{"formula": "bixbyite In2O3", "sg": "Ia-3", "case": "Zn on In's site, charge 0, spin 1/2, on the In site with 6 O at a mean 2.19 Å, about C2 symmetry, nucleus: In with 6 O at 2.12 to 2.42 Å, 2.42 Å from the atom with the most spin, mean of 2 alike", "xc": "r2SCAN on HSE06 geometries", "remark": "a lower, rearranged state exists; the isotropic part lacks core polarization", "¹¹⁵In isotropic hyperfine constant [MHz]": -138, "b(¹¹⁵In) (A∥ = a + 2b) [MHz]": 1.60}